Computed values

Calculations on rhombohedral Be2Hg2Se3Te in R3m, No. 160 with N12 yield a min. optical phonon freq. at Γ (imag. as negative) of 16.26 cm-1.
In the lab, C (Fd-3m) shows a highest zone-centre phonon of 1332 cm⁻¹ (diamond, single crystal, T2g, Raman). With N12, we obtain for cubic diamond (carbon) (remark: without LO-TO splitting) a highest Γ-point phonon frequency of 1293 cm-1.
Experimentally, Bi2O3 (P21/c) has a band gap of 2.8 eV (approximate). Calculations on HP-bismuth trioxide in P31c, No. 159 with HSE06 yield a theoretical band gap of 2.7 eV.
Calculations on ZrRuPdSi2 in I-4m2 with HISS yield a mean atomic volume of 15 Å^3/atom.
With r2SCAN, we obtain for hexagonal InGaO3 in P63/mmc (+1.6% biaxial strain in the (11-20) plane) a strain perpendicular to the (11-20) plane of -1.502 %.
Calculations on trigonal YAlN2 in P3m1, No. 156 with SCAN yield an electron band mass of 0.26 mₑ.
Calculations on tetragonal ordered Nb0.75Ta0.25Mo in P4/mmm, No. 123 with r2SCAN yield a min. optical phonon freq. at Γ (imag. as negative) of 55.43 cm-1.
With PBEsol, we obtain for trigonal Au2AgSn2 in P3m1, No. 156 (in the unit cell of Pd2AgSn2) (remark: doubtful) a ρ × λ parallel to the c axis of 15.50 10⁻¹⁶ Ω m².
With PET-OMat-S (machine-learned potential), we obtain for orthorhombic Ta2AlSn3 in Fmm2, No. 42 a Debye temperature Θ_D from the average sound velocity of 249.7 K.
With HSE06, we obtain for trigonal Nb4V2CN in P-3m1, No. 164 a total magnetic moment per atom of 0.5 Bohr magnetons per atom.
With vdW-DF3-opt2, we obtain for monoclinic La4NiPt3Si4 in C2, No. 5 a theoretical band gap of 0.0 eV.
Calculations on tetragonal Y3Rh2Ag in P4/mmm, No. 123 (-0.75% (001) biaxial strain) with PBEsol yield a lattice parameter along the a axis of 3.386 Å, a c lattice constant of 10.70 Å, a ρ_calc of 7.854 g/cm³, an average nearest-neighbor distance of 2.949 Å, a shortest center-to-vertex distance in the Y coordination polyhedron of 2.911 Å and a distance from yttrium to the furthest atom in its first coordination sphere of 3.386 Å.
Calculations on PbZnHg2S4 in I-42m with r2SCAN yield an electron band mass of 0.32 mₑ.
Calculations on trigonal Zn4SSe2Te in P3m1, No. 156 with r2SCAN yield a m_h* (harmonic average over directions) of 0.321 mₑ.
With PBEsol, we obtain for tetragonal Pb2AlNbO6 in I4/m, No. 87 (remark: without LO-TO splitting) a highest Γ-point phonon frequency of 804 cm-1.
Calculations on cubic ordered BaTe0.75S0.25 in Pm-3m, No. 221 with B1WC (remark: doubtful: it includes the strain energy of another functional's geometry) yield a mixing energy relative to BaTe and BaS in the Fm-3m structure of 63.19 meV per atom.